{"compound": "Ce-alloyed polar Pca2₁ ZrO₂ with Ce on 6.25% of cation sites", "system": "(111) layer, -1% biaxial strain, one quasi-random Zr₃₀Ce₂O₆₄ structure, lowest polarization-inversion path found with no constraint on the path, 32 formula units", "method": "r²SCAN+rVV10", "remark": "not checked against measurements", "ΔEsw (switching barrier) [meV per formula unit]": 26.8}
{"compound": "wurtzite GaN with Dy on 33.3% of the cation sites", "system": "stress-free, one quasi-random Ga32Dy16N48 cell, lowest unconstrained path found for polarization reversal in 48 formula units", "method": "r²SCAN", "remark": "not checked against measurements", "ΔEsw (switching barrier) [meV per formula unit]": 51.7}
{"compound": "polar orthorhombic (Pca21) ZrO2 with La on 3.12% of the cation sites, Ga on 3.12% of the cation sites and compensating vacancies on 1.56% of the O sites", "system": "stress-free, one quasi-random Zr30LaGaO63 cell, uniform polarization reversal through the tetragonal structure", "method": "LDA", "remark": "not checked against measurements", "ΔEsw (switching barrier) [meV per formula unit]": 24.9, "reaction energy of polarization switching, E_final − E_initial, without dopant rearrangement [meV per formula unit]": 19.7, "ferroelectric polarization Ps along c, half of the total reversal 2P_s [μC cm⁻²]": 50.0}
{"compound": "wurtzite AlN with Gd on 41.7% of the cation sites", "system": "stress-free, one quasi-random Al28Gd20N48 cell, uniform polarization reversal through the layered hexagonal structure", "method": "HSE06 on r²SCAN+rVV10 geometries", "remark": "not checked against measurements", "ΔEsw (switching barrier) [meV per formula unit]": 191.9}
{"compound": "Si-alloyed polar Pca2₁ HfO₂ with Si on 6.25% of cation sites", "system": "(111) film, -1% biaxial strain, Hf₃₀Si₂O₆₄ SQS cell, homogeneous polarization switching via Pbcm with O crossing the cation planes", "method": "HSE06 on r²SCAN+rVV10 geometries", "remark": "not checked against measurements", "ΔEsw (switching barrier) [meV per formula unit]": 211.0}
{"compound": "polar o-phase of ZrO₂ (Pca2₁)", "system": "stress-free, lowest unconstrained path found for polarization reversal in 32 formula units", "method": "r²SCAN+rVV10", "remark": "not checked against measurements; its saddle is one of uniform reversal", "ΔEsw (switching barrier) [meV per formula unit]": 42.2}
{"compound": "polar o-HfO₂ with 6.25% of the cations replaced by Y, placed by filling adjacent cation planes normal to its b axis in turn, and 1.56% of the O sites vacant for compensation", "system": "crossing pathway (O through the cation planes, via Pbcm), uniform ferroelectric switching in a Hf₃₀Y₂O₆₃ supercell at zero stress", "method": "HSE06 on r²SCAN+rVV10 geometries", "remark": "not checked against measurements", "ΔEsw (switching barrier) [meV per formula unit]": 196.2}
{"compound": "ZrO₂ in the polar orthorhombic (Pca2₁) phase with anion-site N (3.12%) and compensating vacancies on 1.56% of the O sites", "system": "crossing pathway (O through the cation planes, via Pbcm), uniform ferroelectric switching in a Zr₃₂O₆₁N₂ supercell at zero stress", "method": "r²SCAN+rVV10", "remark": "not checked against measurements", "ΔEsw (switching barrier) [meV per formula unit]": 146.2, "reaction energy of polarization switching, E_final − E_initial, without dopant rearrangement [meV per formula unit]": 18.6, "ferroelectric polarization Ps along c, half of the total reversal 2P_s [μC cm⁻²]": 66.6}
{"compound": "polar orthorhombic (Pca21) HfO2 with Ba on 3.12% of the cation sites and compensating vacancies on 1.56% of the O sites", "system": "(111) film at -2% biaxial strain, one quasi-random Hf31BaO63 cell, uniform polarization reversal through the tetragonal structure", "method": "r²SCAN", "remark": "not checked against measurements; the tetragonal structure is no minimum here, so the path may pass by others", "ΔEsw (switching barrier) [meV per formula unit]": 78.1, "reaction energy of polarization switching, E_final − E_initial, without dopant rearrangement [meV per formula unit]": 69.9, "ferroelectric polarization Ps along c, half of the total reversal 2P_s [μC cm⁻²]": 50.5}
{"compound": "wz-GaN with a cation-site Sc concentration of 8.33%", "system": "(0001) thin film, in-plane biaxial strain -3%, one Ga₄₄Sc₄N₄₈ quasirandom supercell, homogeneous ferroelectric switching along the path through the planar h-BN-like configuration", "method": "LDA", "remark": "not checked against measurements", "ΔEsw (switching barrier) [meV per formula unit]": 656.8, "reaction energy of polarization switching, E_final − E_initial, without dopant rearrangement [meV per formula unit]": -0.1}
{"compound": "HfO₂:Ca (Pca2₁, 3.12% cation-site substitution, 1.56% of O sites vacant for charge balance)", "system": "(001) layer under equibiaxial strain of 0%, one Hf₃₁CaO₆₃ special quasi-random cell, domain-wall-free switching with interchange of spacer and polar sublayers", "method": "LDA", "remark": "not checked against measurements", "ΔEsw (switching barrier) [meV per formula unit]": 66.1, "reaction energy of polarization switching, E_final − E_initial, without dopant rearrangement [meV per formula unit]": 20.1, "ferroelectric polarization Ps along c, half of the total reversal 2P_s [μC cm⁻²]": 52.7}
{"compound": "polar Pca2₁ HfO₂ with cation-site Al and anion-site F fractions of 12.5% and 6.25% respectively", "system": "cell relaxed to zero stress, single Hf₂₈Al₄O₆₀F₄ SQS, lowest-energy polarization inversion path found with no imposed uniformity, 32 f.u.", "method": "GGA-PBEsol", "remark": "not checked against measurements; a more distorted form of the stress-free polar phase is lower", "ΔEsw (switching barrier) [meV per formula unit]": 33.5}
{"compound": "ZrO₂:Be (Pca2₁, 3.12% cation-site substitution, 1.56% of O sites vacant for charge balance)", "system": "cell relaxed to zero stress, single Zr₃₁BeO₆₃ SQS, lowest-energy polarization inversion path found with no imposed uniformity, 32 f.u.", "method": "HSE06 on r²SCAN+rVV10 geometries", "remark": "not checked against measurements", "ΔEsw (switching barrier) [meV per formula unit]": 19.3}
{"compound": "wurtzite Al0.67Sc0.33N with In on 12.5% of the cation sites", "system": "stress-free, one quasi-random Al26Sc16In6N48 cell, lowest unconstrained path found for polarization reversal in 48 formula units", "method": "r²SCAN+rVV10", "remark": "not checked against measurements", "ΔEsw (switching barrier) [meV per formula unit]": 76.3}
{"compound": "(Mg, Hf)-codoped w-GaN with Mg on 12.5% and Hf on 12.5% of cation sites", "system": "cell relaxed to zero stress, single Ga₃₆Mg₆Hf₆N₄₈ SQS, all units switched together via the layered hexagonal phase", "method": "r²SCAN+rVV10", "remark": "not checked against measurements", "ΔEsw (switching barrier) [meV per formula unit]": 276.5, "reaction energy of polarization switching, E_final − E_initial, without dopant rearrangement [meV per formula unit]": -2.2, "ferroelectric polarization Ps along c, half of the total reversal 2P_s [μC cm⁻²]": 123.2}
{"compound": "ZrO₂:Ba (Pca2₁, 3.12% cation-site substitution, 1.56% of O sites vacant for charge balance)", "system": "(111) film, -1% biaxial strain, Zr₃₁BaO₆₃ SQS cell, homogeneous polarization switching via Pbcm with O crossing the cation planes", "method": "HSE06 on r²SCAN+rVV10 geometries", "remark": "not checked against measurements", "ΔEsw (switching barrier) [meV per formula unit]": 148.2}